Computed values

| Formula | Symmetry | Case | Theory | Remark | Result | measured |
|---|---|---|---|---|---|---|
| Mn2TiO4 | Pnma | - | r2SCAN+U | - | G-modulus 36 GPa; Young's modulus E 98 GPa | - |
| BaCaF<sub>4</sub> | Cmc2<sub>1</sub> | - | r2SCAN+rVV10 | - | volume 17.2 Å^3/atom | - |
| Al2 Bi1 Se4 | P4/nnc, no. 126 | - | HSE06+D3 | - | calculated bandgap energy 3.00 eV | - |
| MoNiB2 | Pnma | - | r²SCAN | - | λ × mean-squared phonon energy 398 meV²; logarithmic moment ω<sub>log</sub> of the Eliashberg spectral function at the r2SCAN level, after any spin-orbit correction 31.8 meV | - |
| InAsTe<sub>3</sub> | P2<sub>1</sub>/c | temperature: 300 | r²SCAN | - | lattice thermal conductivity along [001] at 300 K obtained by solving the BTE with r2SCAN force constants 0.46 W m⁻¹ K⁻¹ | - |
| Li<sub>3</sub>La<sub>5</sub>Ti<sub>6</sub>Nb<sub>2</sub>O<sub>26</sub> | P2 | - | r2SCANh, of the electrons alone, at long wavelengths | - | n<sub>max</sub> − n<sub>min</sub> 0.093; refraction index 2.172 | - |
| ZrSnO<sub>3</sub> | R-3 | - | derived from AMSET without the carriers' screening of phonons (r2SCAN's bands fitted to HSE06's, with spin-orbit coupling), and from the phonons' Boltzmann equation (r2SCAN+rVV10) | - | dimensionless figure of merit at 900 K, optimized over hole concentration, with the phonon thermal conductivity scaled from 300 K 0.060 | - |
| Li<sub>2</sub>PbF<sub>6</sub> | P-31m | - | PBE0 | - | total magnetic moment per atom 0.00 μB/atom | - |
| GeH3Cl | Cmc21 | (101) surface | r2SCAN+rVV10 | - | E<sub>surf</sub> 0.19 J m-2 | - |
| CaNi3 | R-3m | - | r2SCAN+rVV10 | - | bulk elastic modulus 121 GPa | - |
| Ti<sub>4</sub>CO | I4<sub>1</sub>md | - | r²SCAN | - | G-modulus 107 GPa; Young's modulus E 272 GPa | - |
| MgNiGe<sub>2</sub>O<sub>6</sub> | R3 | - | derived from displacements and Berry phases for the dielectric response (r2SCAN+U) | - | average frequency of the IR-active modes 389 cm-1 | - |
| La2ZnFeO6 | R-3 | - | r²SCAN | - | formation energy per atom -2.69 eV/atom | - |
| Sc2GaP | Cmcm | temperature: 300, mass of: Ga, mass: 38.0 | Boltzmann equation in the hybrid HSE06, with Ga's mass set to 38 | without scattering by electrons; metallic, and in good metals electrons carry most of the heat; the lattice part leaves out scattering by electrons, so may be too high | orientationally averaged κ<sub>ph</sub> at T = 300 K from the BTE with HSE06 force constants and an artificial mass for one element 14.12 W m⁻¹ K⁻¹; lattice thermal conductivity along the most conductive direction at 300 K from the Boltzmann transport equation (HSE06, atomic mass of one element changed) 19.45 W m⁻¹ K⁻¹; lattice thermal conductivity along the least conductive direction at 300 K (BTE, HSE06, atomic mass of one element changed) 6.69 W m⁻¹ K⁻¹; ratio of maximum to minimum directional lattice thermal conductivity at 300 K from the Boltzmann transport equation with HSE06 and a modified atomic mass for one element 2.91; directionally averaged lattice thermal conductivity of the isotopically pure crystal at 300 K from the Boltzmann transport equation using HSE06, with an altered atomic mass for one element 14.21 W m⁻¹ K⁻¹; HSE06 phonon BTE thermal conductivity in the a direction at 300 K with a modified mass for one atomic species 16.21 W m⁻¹ K⁻¹ | - |
| ZnBeTe<sub>2</sub> | P-4m2 | - | full matrix elements in PBEsol, on HSE06's bands | - | μ<sub>p</sub> (full-matrix-element calculation) 280 cm² V⁻¹ s⁻¹ | - |
| LiAgO | I4/mmm | temperature: 300 | Boltzmann equation in the hybrid HSE06 | - | HSE06-BTE ⟨κ<sub>l</sub>⟩ at 300 K 4.45 W m⁻¹ K⁻¹; lattice thermal conductivity along the least conductive direction at 300 K (BTE, HSE06) 4.05 W m⁻¹ K⁻¹; κ<sub>L</sub>,max/κ<sub>L</sub>,min at 300 K (HSE06, BTE) 1.30; avg. phonon linewidth/frequency (300 K, BTE, HSE06) 4.62 %; off-diagonal fraction κ<sub>OD</sub>/κ<sub>L</sub> at 300 K from phonon Boltzmann transport at the HSE06 level 6.21 % | - |
| HgCr2O4 | Fd-3m | - | r²SCAN | - | mass density 7.47 g/cc; E<sub>hull</sub> (compound itself excluded from the hull) 46 meV/atom; atomization energy per atom 4.52 eV/atom | density 7540 kg/m³ (cubic F) |
| CsHS<sub>3</sub> | P2<sub>1</sub> | - | DD-RSH-CAM with spin-orbit coupling | - | calculated bandgap energy 4.07 eV | - |
| Nb<sub>4</sub>SiC<sub>2</sub> | Cmcm | - | r²SCAN | - | calculated bandgap energy 0.00 eV | - |
| Cu<sub>3</sub>AsSe<sub>4</sub> | I-42m | - | r²SCAN | - | mass density 5.64 g/cc; E<sub>hull</sub> (compound itself excluded from the hull) -8 meV/atom; atomization energy per atom 3.28 eV/atom; total DOS at the Fermi energy 0.25 per eV per atom | density 5.61 g/cm³ |
| Cd<sub>3</sub>Te<sub>2</sub>S | P3m1 | - | HSE06 | - | calculated direct gap E<sub>g</sub>^dir 0.99 eV | - |
| ScVCl<sub>6</sub> | P-31c | - | HSE06 | - | calculated bandgap energy 2.96 eV | - |
| TiNb<sub>3</sub>O<sub>6</sub> | R-3 | - | HSE06 | - | calculated bandgap energy 1.36 eV | - |
| Pm2S3 | R-3c | - | HSE06 | - | lattice thermal conductivity along the a axis at 300 K from the Boltzmann transport equation with HSE06 3.97 W m⁻¹ K⁻¹; phononic thermal conductivity κ<sub>ph</sub> parallel to the crystallographic b axis at 300 K from the BTE at the HSE06 level 3.97 W m⁻¹ K⁻¹; HSE06 lattice thermal conductivity κ<sub>lat</sub> in the c direction at 300 K from the phonon Boltzmann equation 4.33 W m⁻¹ K⁻¹; Λ at κ<sub>cum</sub>/κ<sub>L</sub> = 0.5 (HSE06 phonon BTE, 300 K) 66.0 nm; mean phonon thermal conductivity κ<sub>ph</sub> at 300 K for isotopically pure material (Boltzmann transport, HSE06) 4.10 W m⁻¹ K⁻¹; four-phonon scattering fraction for heat-carrying phonons at 300 K (BTE, HSE06) 7.3 % | - |
| CaSeO3 | P21/c | - | r²SCAN | - | κ<sub>lat</sub> along the a axis at 300 K from the phonon Boltzmann equation in r2SCAN 2.19 W m⁻¹ K⁻¹; b-axis lattice thermal conductivity at 300 K from the Boltzmann transport equation with r2SCAN 3.39 W m⁻¹ K⁻¹; lattice thermal conductivity along [001] at 300 K obtained by solving the BTE with r2SCAN force constants 3.06 W m⁻¹ K⁻¹; mean free path above which phonons carry half of the heat at 300 K (Boltzmann transport, r²SCAN) 16.7 nm; isotopically pure average lattice thermal conductivity at 300 K (r2SCAN, BTE) 2.94 W m⁻¹ K⁻¹; four-phonon contribution to the total scattering rate of heat-carrying phonons at 300 K (BTE, r2SCAN) 9.8 % | - |
| TiW<sub>3</sub> | Immm | (012) surface plane | r²SCAN | - | E<sub>surf</sub> 3.51 J m-2 | - |
| Ag<sub>3</sub>SbS<sub>4</sub> | Pmn2<sub>1</sub> | bands: hse06, direction: fastest, kelvin: 300, field: 20, length: 50, mass: 0.26 | ensemble Monte Carlo (on r2SCAN's valleys corrected by HSE06, with an input set by hand) | with an input chosen by hand | maximum of the electron velocity–field curve 0.99 10⁷ cm/s; field strength at which the electron drift velocity rises to 90% of its maximum 42 kV/cm; (v<sub>peak</sub> − v<sub>d</sub>(2E_peak))/v<sub>peak</sub> for electrons 15 %; electron drift velocity at 20 kV/cm 0.565 10⁷ cm/s; average electron energy at 20 kV/cm 0.057 eV; mean electron velocity over the first 50 nm of travel (E = 20 kV/cm) 0.49 10⁷ cm/s | - |
| MgHg<sub>2</sub>Se<sub>3</sub> | Imm2 | (010) surface plane | r2SCAN+rVV10 | - | E<sub>surf</sub> 0.31 J m-2 | - |
| Sc3O2N | Immm | - | r²SCAN | - | mass density 4.51 g/cc; E<sub>hull</sub> (compound itself excluded from the hull) 17 meV/atom; atomization energy per atom 6.66 eV/atom; total DOS at the Fermi energy 0.30 per eV per atom | - |
| BaCu2O2 | I41/amd | - | r2SCAN+rVV10 with independent particles and HSE06's gap, where absorption reaches 1 per μm | - | photon energy at which the absorption coefficient reaches 1 μm⁻¹ 2.76 eV | - |
| Hf4TiC5 | I4/m | - | r²SCAN | - | mass density 11.31 g/cc; E<sub>hull</sub> (compound itself excluded from the hull) 35 meV/atom; atomization energy per atom 7.88 eV/atom; total DOS at the Fermi energy 0.12 per eV per atom | - |
| AgIn<sub>2</sub>SbTe<sub>2</sub> | I-4m2 | - | r2SCAN+rVV10 | - | bulk elastic modulus 45 GPa | - |